Simulation summary

AgSbTe2 (silver antimony ditelluride) (space group P-3m1, trigonal), neutral silver monovacancy (site 1 of 2), 36-atom cell, μi = μi(pure element) by hybrid DFT (HSE06) (remark: doubtful: it includes the strain energy of another functional's geometry) => defect formation enthalpy ΔHf 0.67 eV
Ag1 Hf1 Zr4 (space group P4/mmm, tetragonal), neutral zirconium monovacancy (next to 4 Ag and 8 Zr), 24-atom cell, μi = μi(pure element) by DFT-PBEsol => defect formation enthalpy ΔHf 2.33 eV
Pt1 Se8 Sn2 Ti1 (space group P3m1, trigonal), neutral interstitial oxygen atom, 36-atom cell, μi = μi(pure element) by BEEF-vdW (remark: doubtful: it includes the strain energy of another functional's geometry) => defect formation enthalpy ΔHf -0.33 eV
In2Al5Sb7 (space group I-4m2), neutral Sb vacancy (site 4 of 4), 28-atom cell, from the pure elements by hybrid DFT (HSE06) (remark: doubtful: it includes the strain energy of another functional's geometry) => defect formation enthalpy ΔHf 3.43 eV
Fe7Co (space group Pmmm), neutral Fe vacancy (site 1 of 5), 32-atom cell, Co-rich by vdW-DF2 (remark: doubtful: it includes the strain energy of another functional's geometry) => defect formation enthalpy ΔHf 1.75 eV
Au1 Ge1 La2 (space group P4/mmm, tetragonal), neutral germanium monovacancy, 32-atom cell, μi = μi(pure element) by hybrid DFT (HSE06) (remark: doubtful: it includes the strain energy of another functional's geometry) => defect formation enthalpy ΔHf 0.96 eV
RuCoGaSi (space group F-43m), neutral Ru-on-Co antisite, 32-atom cell, from the pure elements by PET-OMat-S (machine-learned potential) => defect formation enthalpy ΔHf -0.53 eV
Ba3 O1 Si1 (space group Imma, orthorhombic), neutral silicon monovacancy, 30-atom cell, μi = μi(pure element) by SevenNet-0+D3(BJ) (machine-learned potential) => defect formation enthalpy ΔHf 1.21 eV
N1 Ta1 Ti3 (space group Pm-3m, cubic), neutral titanium monovacancy, 40-atom cell, μi = μi(pure element) by hybrid DFT (HSE06) (remark: doubtful: it includes the strain energy of another functional's geometry) => defect formation enthalpy ΔHf 5.08 eV
In1 Sb1 Se3, neutral antimony monovacancy in a sheet, 20-atom cell, μi = μi(pure element) by DFT (r2SCAN) => defect formation enthalpy ΔHf 2.20 eV
Mg3Y2 (space group P4/mmm), neutral Mg vacancy (site 4 of 4), 40-atom cell, Y-rich by r2SCAN+SOC (remark: doubtful: it includes the strain energy of another functional's geometry) => defect formation enthalpy ΔHf 1.54 eV
Al2 In3 N1 P4 (space group Cm, monoclinic), neutral aluminum interstitial, 30-atom cell, μi = μi(pure element) by DFT (LDA) (remark: doubtful: it includes the strain energy of another functional's geometry) => defect formation enthalpy ΔHf 0.32 eV
Al4 Cu1 In1 O8 (space group F-43m, cubic), neutral oxygen monovacancy (next to 3 Al and 1 Cu), 28-atom cell, μi = μi(pure element) by hybrid DFT (HSE06) (remark: doubtful: it includes the strain energy of another functional's geometry) => defect formation enthalpy ΔHf 5.19 eV
Bi1 In1 Ti6 (space group Pm-3, cubic), neutral titanium-on-indium antisite, 32-atom cell, μi = μi(pure element) by r2SCAN+SOC => defect formation enthalpy ΔHf 0.36 eV
La2 Ni3 Si4 Zn1 (space group P-4m2, tetragonal), neutral silicon interstitial, 30-atom cell, μi = μi(pure element) by hybrid DFT (HSE06) (remark: doubtful: it includes the strain energy of another functional's geometry) => defect formation enthalpy ΔHf 1.50 eV
Cd1 F1 Ra1 Sb1 (space group P4/nmm, tetragonal), neutral antimony monovacancy, 32-atom cell, μi = μi(pure element) by PET-MAD-S 1.6+D3(BJ) (machine-learned potential) => defect formation enthalpy ΔHf 2.17 eV
Fe1 Mn2 S4 (space group Cm, monoclinic), neutral iron interstitial, 28-atom cell, μi = μi(pure element) by DFT-PBEsol => defect formation enthalpy ΔHf 0.55 eV
Pt7 Sc3 Si4 (space group P-1, triclinic), neutral scandium-on-platinum antisite (next to 2 Si), 28-atom cell, μi = μi(pure element) by r2SCAN+D3(BJ)-ATM (remark: doubtful: it includes the strain energy of another functional's geometry) => defect formation enthalpy ΔHf 0.66 eV
Ag5 F8 In1 (space group I-4, tetragonal), neutral silver monovacancy (11-fold site), 28-atom cell, μi = μi(pure element) by DFT (LDA) (remark: doubtful: it includes the strain energy of another functional's geometry) => defect formation enthalpy ΔHf 0.50 eV
Y2Ge3 (space group Immm), neutral Ge vacancy (9-fold site), 25-atom cell, Y-rich by DFT-PBEsol => defect formation enthalpy ΔHf 0.06 eV
In3 N8 Sc2 Y3 (space group C2/m, monoclinic), neutral yttrium monovacancy (site 1 of 2), 32-atom cell, μi = μi(pure element) by hybrid DFT (HSE06) (remark: doubtful: it includes the strain energy of another functional's geometry) => defect formation enthalpy ΔHf 10.02 eV
Hf5 Zn3 (space group P4/mmm, tetragonal), neutral hafnium monovacancy (14-fold site), in the hafnium-rich limit, using a cell of 32 atoms by DFT-PBEsol => defect formation enthalpy ΔHf 1.88 eV
ScSe (scandium monoselenide) (space group P63/mmc, hexagonal), neutral interstitial boron atom, in the scandium-rich limit, using a cell of 36 atoms by DFT (LDA) (remark: doubtful: it includes the strain energy of another functional's geometry) => defect formation enthalpy ΔHf 2.75 eV
Mo1 Pt2 Si3 (space group Pmc21, orthorhombic), neutral platinum-on-silicon antisite (next to 2 Mo, 4 Pt and 2 Si), 24-atom cell, μi = μi(pure element) by WC (remark: doubtful: it includes the strain energy of another functional's geometry) => defect formation enthalpy ΔHf 2.21 eV
Mg14 Si1 Zn1 (space group P-6m2, hexagonal), neutral magnesium monovacancy (next to 10 Mg and 2 Zn), 32-atom cell, μi = μi(pure element) by r2SCAN+rVV10 (remark: doubtful: it includes the strain energy of another functional's geometry) => defect formation enthalpy ΔHf 0.81 eV
Ir1 Ni2 Pd1 Si2 (space group P4mm, tetragonal), neutral palladium-on-iridium antisite, 24-atom cell, μi = μi(pure element) by hybrid DFT (HSE06) (remark: doubtful: it includes the strain energy of another functional's geometry) => defect formation enthalpy ΔHf -0.84 eV
As1 Si2 Zr5 (space group Fmmm, orthorhombic), neutral silicon interstitial, 32-atom cell, μi = μi(pure element) by PET-OMat-S (machine-learned potential) => defect formation enthalpy ΔHf 1.95 eV
Ga1 N1 Sc3 (space group Pm-3m, cubic), neutral nitrogen-on-gallium antisite, 35-atom cell, μi = μi(pure element) by DFT-PBEsol => defect formation enthalpy ΔHf 1.86 eV
Mn1 O6 Pb1 Po1 (space group P312, trigonal), neutral oxygen interstitial, 27-atom cell, μi = μi(pure element) by hybrid DFT (HSE06) (remark: doubtful: it includes the strain energy of another functional's geometry) => defect formation enthalpy ΔHf 3.43 eV
TaW5 (space group C2/m), neutral W-on-Ta antisite, 36-atom cell, Ta-rich by hybrid DFT (HSE06) (remark: doubtful: it includes the strain energy of another functional's geometry) => defect formation enthalpy ΔHf 0.47 eV
Ba7 O1 Sb4 (space group C2/m, monoclinic), neutral antimony monovacancy (7-fold site), 36-atom cell, μi = μi(pure element) by r2SCAN+rVV10 (remark: doubtful: it includes the strain energy of another functional's geometry) => defect formation enthalpy ΔHf 3.60 eV
N1 Ti1 Zr2 (space group Immm, orthorhombic), neutral titanium interstitial, 36-atom cell, μi = μi(pure element) by DFT (r2SCAN) => defect formation enthalpy ΔHf 4.03 eV